the gas-phase reaction Mo(CO)5(PF3) → Mo(CO)4(PF3) + CO by a collision-limit estimate on ωB97M-V//PBE0-D3(BJ) (remark: not checked against measurements) -> log10 of the upper limit to the high-pressure-limit rate constant (s⁻¹) at 200 °C 0.0, log10 of the upper limit to the high-pressure-limit rate constant (s⁻¹) at 300 °C 3.0, log10 of the upper limit to the high-pressure-limit rate constant (s⁻¹) at 400 °C 5.1
tetragonal Al3Zr (I4/mmm), tetragonal D0_23, Zr excess of 0.2 at.% by PBEsol + dilute-defect thermodynamics (remark: the same calculation in r2SCAN missed its lab check on diffusion in compounds; a lower path may exist) -> effective activation energy for diffusion in the basal plane via the Al antisite-vacancy pair at 300 °C (formation + migration) 9.47 eV, effective activation energy for divacancy-mediated diffusion in the basal plane at 300 °C (formation + migration) 6.02 eV
Cu (111), bare, reaction RuO4 → RuO3* + O* at a full inhibitor layer of acetylacetone (enol) (bound by Hacac → C5H7O2* + ½ H2; 2.7 per nm²), less one molecule per cell,, in-plane cell area 1.48 nm², pressure of the gas 10 Pa by transition-state theory on r²SCAN+rVV10 (remark: not checked against measurements; the product can fall back, so it assumes a further step that takes 1 s; with estimated vibrations) -> log10 of the net turnover frequency in s⁻¹ at 150 °C, neglecting competing reactions -6.1, log10 of the net turnover frequency in s⁻¹ at 250 °C, neglecting competing reactions -4.8, log10 of the net turnover frequency in s⁻¹ at 350 °C, neglecting competing reactions -3.9
single lithium adatom on suspended monolayer NbS2 (1H polytype) without defects, adsorbed state, relaxed by rev-vdW-DF2 (remark: the same calculation in r2SCAN+rVV10 missed its lab check) -> out-of-plane distance from the centre plane of the sheet 3.03 Å
gas-phase reaction Zr(OMe)3(OEt) → Zr(OMe)2(OEt) + OMe by ωB97M-V//PBE0-D3(BJ) (remark: not checked against measurements) -> DH_298 (bond dissociation enthalpy) 464.7 kJ/mol, Gibbs energy change on reaction at 298 K and 1 bar 410 kJ/mol, Gibbs energy change on reaction at 500 K and 1 bar 370 kJ/mol, Gibbs energy change on reaction at 700 K and 1 bar 329 kJ/mol
peroxide center from intrinsic hole trapping in amorphous In2O3 (q = +2), mean over sites at the VBM, electron chemical potential at the CBM, referenced to the defect-free host film by HISS (remark: a learned potential made the glass; not checked against measurements, and a related check on crystals missed) -> defect formation energy, q = +2 3.06 eV
A15 Nb3Ga (Pm-3n), r2SCAN structure by LAK + Boltzmann transport with a constant relaxation time (remark: the same calculation in r2SCAN missed its lab check on Hall coefficients for a constant mean free path; the lattice has imaginary phonons at 295 K in one or more functionals; the mean Hall coefficient's sign depends on the scattering that is assumed) -> ordinary Hall coefficient R0 in the weak-field limit at 295 K (negative for electron-like carriers) 0.898 ×10⁻¹⁰ m³/C
amorphous form of InGaZnO4, O atom (bonded to 2 Ga and 1 Zn; 2.52 Å from the defect) at an O vacancy holding one H (charge -1; as H on metal; the missing O was bonded to 2 Ga and 2 Zn; nearest metals Zn at 2.0 Å, Ga at 2.0 Å, Zn at 2.0 Å, Ga at 2.4 Å and Zn at 3.3 Å) by r2SCAN (remark: not checked against measurements; a learned potential made the glass; metals trap two of the electrons, and in HSE06 such forms are almost never as stable as charge +1; without the cell's charged background, about 0.2 eV higher per unit of positive charge; with the core hole its sign may differ) -> initial-state oxygen 1s core-electron binding energy minus its mean value in the film without defects 0.12 eV, defect-induced initial-state shift in the O 1s binding energy of the same atom -0.13 eV